Simulation summary

Task: estimate the r²SCAN result for an O atom (neighbours Ga at 1.85 Å (which has 3 O), Ga at 1.86 Å (4 O), Ga at 1.97 Å (5 O); 2.76 Å from the defect) at interstitial H (charge -1; as H on metal; nearest metals Ga at 1.6 Å, In at 2.3 Å, Ga at 3.0 Å, In at 3.1 Å and Ga at 3.2 Å) in amorphous indium-gallium oxide (1:5 In:Ga) (remark: not checked against measurements; a learned potential made the glass; usually not the lowest form at this charge; without the cell's charged background, about 0.2 eV higher per unit of positive charge; with the core hole its sign may differ).
Answer: initial-state O 1s core-level binding energy shift relative to the O average in the defect-free film 0.15 eV and initial-state chemical shift of the O 1s XPS binding energy from the same atom's defect-free value -0.53 eV

Task: estimate the r²SCAN result for an O atom (bonded to 1 In and 3 Zn; 3.11 Å from the defect) at an O vacancy (charge +2; the missing O was bonded to 1 In and 3 Zn; nearest metals Zn at 2.0 Å, Zn at 2.2 Å, Zn at 2.5 Å, In at 2.6 Å and In at 3.3 Å) in amorphous indium-zinc oxide (1:5 In:Zn) (remark: not checked against measurements; a learned potential made the glass; without the cell's charged background, about 0.2 eV higher per unit of positive charge; with the core hole its sign may differ).
Answer: initial-state O 1s core-level binding energy shift relative to the O average in the defect-free film 0.21 eV and initial-state chemical shift of the O 1s XPS binding energy from the same atom's defect-free value 0.15 eV

Q: What does r²SCAN give for an O atom (bonded to 1 In and 2 Ga; 2.68 Å from the defect) at interstitial H (charge -1; as H on metal; nearest metals Ga at 1.7 Å, Ga at 2.0 Å, In at 3.1 Å, In at 3.1 Å and In at 3.3 Å) in amorphous indium-gallium oxide (1:1 In:Ga) (remark: not checked against measurements; a learned potential made the glass; usually not the lowest form at this charge; without the cell's charged background, about 0.2 eV higher per unit of positive charge; with the core hole its sign may differ)?
A: The initial-state O 1s core-level binding energy shift relative to the O average in the defect-free film is -0.25 eV and the initial-state chemical shift of the O 1s XPS binding energy from the same atom's defect-free value is -0.20 eV.

Q: What does r²SCAN give for an O atom (bonded to 2 In and 2 Zn; 2.61 Å from the defect) at an O vacancy with one H 2.1 Å away (charge -1; as H on metal; the missing O was bonded to 2 Ga and 1 Zn; the metals nearest to the vacant site are Ga at 1.6 Å, Zn at 1.9 Å, Ga at 1.9 Å, Ga at 2.7 Å and Zn at 3.4 Å) in amorphous In-Ga-Zn-O (In:Ga:Zn = 2:1:1) (remark: not checked against measurements; a learned potential made the glass; it may ionize in a larger cell; metals trap two of the electrons, and in HSE06 such forms are almost never as stable as charge +1; without the cell's charged background, about 0.2 eV higher per unit of positive charge; with the core hole its sign may differ)?
A: The initial-state O 1s core-level binding energy shift relative to the O average in the defect-free film is 0.04 eV and the initial-state chemical shift of the O 1s XPS binding energy from the same atom's defect-free value is -0.18 eV.

Q: What does r²SCAN give for an O atom (bonded to 4 In; 2.55 Å from the defect) at two interstitial H from a split H2 (charge 0; as one H on metal and a hydroxyl; the metals nearest to either H are In at 1.9 Å, In at 2.1 Å, In at 2.6 Å, In at 2.6 Å and In at 3.1 Å) in amorphous In2O3 (remark: not checked against measurements; a learned potential made the glass; includes a lasting rearrangement of the glass; with the core hole its sign may differ)?
A: The initial-state O 1s core-level binding energy shift relative to the O average in the defect-free film is -0.33 eV and the initial-state chemical shift of the O 1s XPS binding energy from the same atom's defect-free value is -0.21 eV.

Task: estimate the r²SCAN result for an O atom (bonded to 2 In and 2 Zn; 2.77 Å from the defect) at interstitial H (charge +1; as a hydroxyl; nearest metals Zn at 2.4 Å, Zn at 2.5 Å, In at 2.7 Å, In at 2.7 Å and Zn at 3.0 Å) in amorphous In-Zn oxide (In:Zn = 1:2) (remark: not checked against measurements; a learned potential made the glass; without the cell's charged background, about 0.2 eV higher per unit of positive charge; with the core hole its sign may differ).
Answer: initial-state O 1s core-level binding energy shift relative to the O average in the defect-free film 0.02 eV and initial-state chemical shift of the O 1s XPS binding energy from the same atom's defect-free value 0.08 eV

Q: What does r²SCAN give for an O atom (bonded to 2 In and 2 Zn; to 1 In and 2 Zn without the defect; 2.57 Å from the defect) at interstitial H (charge -1; as H on metal; nearest metals Zn at 1.7 Å, In at 1.9 Å, Zn at 2.2 Å, Zn at 3.3 Å and In at 3.5 Å) in amorphous In-Ga-Zn-O (In:Ga:Zn = 5:1:6) (remark: not checked against measurements; a learned potential made the glass; usually not the lowest form at this charge; without the cell's charged background, about 0.2 eV higher per unit of positive charge; with the core hole its sign may differ)?
A: The initial-state O 1s core-level binding energy shift relative to the O average in the defect-free film is -0.24 eV and the initial-state chemical shift of the O 1s XPS binding energy from the same atom's defect-free value is 0.17 eV.

Q: What does r²SCAN give for an O atom (bonded to 2 Ga and 1 Zn; 3.65 Å from the defect) at interstitial H (charge -1; as H on metal; nearest metals Ga at 1.5 Å, Zn at 2.1 Å, Ga at 2.7 Å, Zn at 2.9 Å and Ga at 3.1 Å) in amorphous gallium-zinc oxide (1:1 Ga:Zn) (remark: not checked against measurements; a learned potential made the glass; usually not the lowest form at this charge; without the cell's charged background, about 0.2 eV higher per unit of positive charge; with the core hole its sign may differ)?
A: The initial-state O 1s core-level binding energy shift relative to the O average in the defect-free film is 0.01 eV and the initial-state chemical shift of the O 1s XPS binding energy from the same atom's defect-free value is -0.09 eV.

Q: What does r²SCAN give for an O atom (bonded to 3 In and 1 Ga; 3.12 Å from the defect) at interstitial H (charge +1; as a hydroxyl; nearest metals In at 2.3 Å, Ga at 2.4 Å, Ga at 2.7 Å, In at 3.0 Å and In at 3.2 Å) in amorphous indium-gallium oxide (2:1 In:Ga) (remark: not checked against measurements; a learned potential made the glass; without the cell's charged background, about 0.2 eV higher per unit of positive charge; with the core hole its sign may differ)?
A: The initial-state O 1s core-level binding energy shift relative to the O average in the defect-free film is 0.80 eV and the initial-state chemical shift of the O 1s XPS binding energy from the same atom's defect-free value is 0.30 eV.

Task: estimate the r²SCAN result for an O atom (bonded to 2 In and 1 Ga; 3.75 Å from the defect) at interstitial H (charge -1; as H on metal; nearest metals In at 2.0 Å, In at 2.1 Å, In at 2.1 Å, In at 2.4 Å and In at 4.0 Å) in amorphous indium-gallium oxide (3:1 In:Ga) (remark: not checked against measurements; a learned potential made the glass; usually not the lowest form at this charge; without the cell's charged background, about 0.2 eV higher per unit of positive charge; with the core hole its sign may differ).
Answer: initial-state O 1s core-level binding energy shift relative to the O average in the defect-free film -0.26 eV and initial-state chemical shift of the O 1s XPS binding energy from the same atom's defect-free value -0.10 eV

Task: estimate the r²SCAN result for an O atom (bonded to 2 In and 1 Ga; 3.29 Å from the defect) at an O vacancy holding one H (charge +1; as H on metal; the missing O was bonded to 3 In and 1 Zn; nearest metals In at 2.2 Å, In at 2.3 Å, Zn at 2.7 Å, In at 2.7 Å and Zn at 3.6 Å) in amorphous In-Ga-Zn-O (In:Ga:Zn = 10:1:1) (remark: not checked against measurements; a learned potential made the glass; without the cell's charged background, about 0.2 eV higher per unit of positive charge; with the core hole its sign may differ).
Answer: initial-state O 1s core-level binding energy shift relative to the O average in the defect-free film 0.10 eV and initial-state chemical shift of the O 1s XPS binding energy from the same atom's defect-free value -0.07 eV

Q: What does r²SCAN give for an O atom (bonded to 3 In and 1 Zn; 3.99 Å from the defect) at interstitial H (charge -1; as a hydroxyl; nearest metals In at 2.4 Å, Ga at 2.5 Å, In at 2.5 Å, In at 2.6 Å and Zn at 2.7 Å) in amorphous In-Ga-Zn-O (In:Ga:Zn = 4:1:1) (remark: not checked against measurements; a learned potential made the glass; it may ionize in a larger cell; metals trap two of the electrons, and in HSE06 such forms are almost never as stable as charge +1; includes a lasting rearrangement of the glass; without the cell's charged background, about 0.2 eV higher per unit of positive charge; with the core hole its sign may differ)?
A: The initial-state O 1s core-level binding energy shift relative to the O average in the defect-free film is 0.78 eV and the initial-state chemical shift of the O 1s XPS binding energy from the same atom's defect-free value is 0.16 eV.

Q: What does r²SCAN give for an O atom (bonded to 3 In and 1 Ga; 2.88 Å from the defect) at interstitial H (charge -1; as a hydroxyl; nearest metals In at 2.6 Å, Zn at 2.6 Å, Zn at 2.6 Å, In at 2.7 Å and In at 2.8 Å) in amorphous In-Ga-Zn-O (In:Ga:Zn = 2:1:2) (remark: not checked against measurements; a learned potential made the glass; it may ionize in a larger cell; metals trap two of the electrons, and in HSE06 such forms are almost never as stable as charge +1; without the cell's charged background, about 0.2 eV higher per unit of positive charge; with the core hole its sign may differ)?
A: The initial-state O 1s core-level binding energy shift relative to the O average in the defect-free film is 0.41 eV and the initial-state chemical shift of the O 1s XPS binding energy from the same atom's defect-free value is -0.32 eV.

Q: What does r²SCAN give for an O atom (bonded to 4 In; 3.29 Å from the defect) at interstitial H (charge -1; as H on metal; nearest metals In at 1.9 Å, In at 2.0 Å, In at 2.9 Å, Zn at 3.1 Å and Zn at 3.4 Å) in amorphous indium-zinc oxide (5:1 In:Zn) (remark: not checked against measurements; a learned potential made the glass; usually not the lowest form at this charge; without the cell's charged background, about 0.2 eV higher per unit of positive charge; with the core hole its sign may differ)?
A: The initial-state O 1s core-level binding energy shift relative to the O average in the defect-free film is 0.61 eV and the initial-state chemical shift of the O 1s XPS binding energy from the same atom's defect-free value is 0.13 eV.

Q: What does r²SCAN give for an O atom (bonded to 2 In and 2 Zn; 2.81 Å from the defect) at interstitial H (charge -1; as H on metal; nearest metals In at 1.9 Å, In at 1.9 Å, In at 2.5 Å, In at 3.1 Å and In at 3.4 Å) in amorphous indium-zinc oxide (2:1 In:Zn) (remark: not checked against measurements; a learned potential made the glass; the structure isn't a minimum in HSE06; usually not the lowest form at this charge; includes a lasting rearrangement of the glass; without the cell's charged background, about 0.2 eV higher per unit of positive charge; with the core hole its sign may differ)?
A: The initial-state O 1s core-level binding energy shift relative to the O average in the defect-free film is -0.04 eV and the initial-state chemical shift of the O 1s XPS binding energy from the same atom's defect-free value is 0.10 eV.

Task: estimate the r²SCAN result for an O atom (bonded to 2 Ga and 1 Zn; 2.48 Å from the defect) at an O vacancy holding two H (charge 0; as two H on metals; the missing O was bonded to 2 In, 1 Ga and 1 Zn; nearest metals Zn at 2.1 Å, In at 2.2 Å, Ga at 2.3 Å, In at 2.4 Å and In at 3.3 Å) in amorphous In-Ga-Zn-O (In:Ga:Zn = 1:2:1) (remark: not checked against measurements; a learned potential made the glass; with the core hole its sign may differ).
Answer: initial-state O 1s core-level binding energy shift relative to the O average in the defect-free film -0.13 eV and initial-state chemical shift of the O 1s XPS binding energy from the same atom's defect-free value -0.01 eV

Task: estimate the r²SCAN result for an O atom (bonded to 1 In, 1 Ga and 1 Zn; 3.87 Å from the defect) at interstitial H (charge -1; as a hydroxyl; nearest metals Ga at 2.4 Å, Ga at 2.7 Å, In at 2.8 Å, In at 3.0 Å and Ga at 3.1 Å) in amorphous In-Ga-Zn-O (In:Ga:Zn = 1:4:1) (remark: not checked against measurements; a learned potential made the glass; metals trap two of the electrons, and in HSE06 such forms are almost never as stable as charge +1; without the cell's charged background, about 0.2 eV higher per unit of positive charge; with the core hole its sign may differ).
Answer: initial-state O 1s core-level binding energy shift relative to the O average in the defect-free film -0.55 eV and initial-state chemical shift of the O 1s XPS binding energy from the same atom's defect-free value -0.02 eV

Task: estimate the r²SCAN result for an O atom (bonded to 3 Zn; 3.69 Å from the defect) at an O vacancy (charge 0; the missing O was bonded to 2 Ga and 1 Zn; nearest metals Zn at 1.5 Å, Ga at 1.9 Å, Ga at 2.4 Å, Ga at 2.9 Å and Zn at 3.2 Å) in amorphous gallium-zinc oxide (1:2 Ga:Zn) (remark: not checked against measurements; a learned potential made the glass; includes a lasting rearrangement of the glass; with the core hole its sign may differ).
Answer: initial-state O 1s core-level binding energy shift relative to the O average in the defect-free film -0.95 eV and initial-state chemical shift of the O 1s XPS binding energy from the same atom's defect-free value -0.42 eV

Q: What does r²SCAN give for an O atom (bonded to 1 In and 2 Ga; 3.69 Å from the defect) at an O vacancy holding two H (charge +2; as one H on metal and a hydroxyl; the missing O was bonded to 2 In and 1 Ga; nearest metals Ga at 1.9 Å, In at 2.3 Å, In at 2.4 Å, In at 3.4 Å and Ga at 3.5 Å) in amorphous indium-gallium oxide (1:2 In:Ga) (remark: not checked against measurements; a learned potential made the glass; includes a lasting rearrangement of the glass; without the cell's charged background, about 0.2 eV higher per unit of positive charge; with the core hole its sign may differ)?
A: The initial-state O 1s core-level binding energy shift relative to the O average in the defect-free film is -0.08 eV and the initial-state chemical shift of the O 1s XPS binding energy from the same atom's defect-free value is 0.12 eV.

Q: What does r²SCAN give for an O atom (bonded to 3 Ga and 1 Zn; 3.67 Å from the defect) at interstitial H (charge +1; as a hydroxyl; nearest metals Ga at 2.5 Å, Ga at 2.5 Å, Ga at 3.3 Å, Zn at 3.4 Å and Ga at 3.5 Å) in amorphous In-Ga-Zn oxide (In:Ga:Zn = 1:3:2) (remark: not checked against measurements; a learned potential made the glass; without the cell's charged background, about 0.2 eV higher per unit of positive charge; with the core hole its sign may differ)?
A: The initial-state O 1s core-level binding energy shift relative to the O average in the defect-free film is 0.89 eV and the initial-state chemical shift of the O 1s XPS binding energy from the same atom's defect-free value is 0.15 eV.

Task: estimate the r²SCAN result for an O atom (bonded to 1 In, 1 Ga and 2 Zn; 3.95 Å from the defect) at an O vacancy (charge +2; the missing O was bonded to 1 In, 1 Ga and 2 Zn; nearest metals Zn at 2.1 Å, Zn at 2.3 Å, Ga at 2.3 Å, In at 2.6 Å and Ga at 2.9 Å) in amorphous In-Ga-Zn oxide (In:Ga:Zn = 1:1:4) (remark: not checked against measurements; a learned potential made the glass; without the cell's charged background, about 0.2 eV higher per unit of positive charge; with the core hole its sign may differ).
Answer: initial-state O 1s core-level binding energy shift relative to the O average in the defect-free film 0.62 eV and initial-state chemical shift of the O 1s XPS binding energy from the same atom's defect-free value 0.69 eV

Task: estimate the r²SCAN result for an O atom (bonded to 1 Ga and 3 Zn; 3.31 Å from the defect) at an O vacancy holding one H (charge +1; as H on metal; the missing O was bonded to 1 Ga and 3 Zn; nearest metals Zn at 1.9 Å, Ga at 2.0 Å, Zn at 2.0 Å, Zn at 2.4 Å and Zn at 3.1 Å) in amorphous gallium-zinc oxide (1:5 Ga:Zn) (remark: not checked against measurements; a learned potential made the glass; without the cell's charged background, about 0.2 eV higher per unit of positive charge; with the core hole its sign may differ).
Answer: initial-state O 1s core-level binding energy shift relative to the O average in the defect-free film 0.40 eV and initial-state chemical shift of the O 1s XPS binding energy from the same atom's defect-free value -0.13 eV

Task: estimate the r²SCAN result for an O atom (bonded to 2 In and 1 Ga; 2.87 Å from the defect) at interstitial H (charge -1; as H on metal; nearest metals Zn at 1.7 Å, In at 2.0 Å, Ga at 3.0 Å, In at 3.3 Å and Zn at 3.4 Å) in amorphous In-Ga-Zn-O (In:Ga:Zn = 3:2:1) (remark: not checked against measurements; a learned potential made the glass; usually not the lowest form at this charge; includes a lasting rearrangement of the glass; without the cell's charged background, about 0.2 eV higher per unit of positive charge; with the core hole its sign may differ).
Answer: initial-state O 1s core-level binding energy shift relative to the O average in the defect-free film 0.37 eV and initial-state chemical shift of the O 1s XPS binding energy from the same atom's defect-free value -0.16 eV

Q: What does r²SCAN give for an O atom (bonded to 3 Ga; 2.64 Å from the defect) at an O vacancy holding two H (charge +2; as one H on metal and a hydroxyl; the missing O was bonded to 3 Ga; nearest metals Ga at 1.6 Å, Ga at 2.6 Å, Ga at 3.0 Å, Ga at 3.3 Å and Ga at 3.3 Å) in amorphous Ga-Zn oxide (Ga:Zn = 5:1) (remark: not checked against measurements; a learned potential made the glass; without the cell's charged background, about 0.2 eV higher per unit of positive charge; with the core hole its sign may differ)?
A: The initial-state O 1s core-level binding energy shift relative to the O average in the defect-free film is 0.18 eV and the initial-state chemical shift of the O 1s XPS binding energy from the same atom's defect-free value is 0.39 eV.